Al3Sc in #221, L12 structure, under a constant hydrostatic pressure of 4 GPa, in shear on (111) along [11-2], other stresses relaxed, stress and strain counted from the hydrostatic state by DFT-r2SCAN → lowest Christoffel eigenvalue ρv² over all propagation directions at 17.5% shear strain 10.4 GPa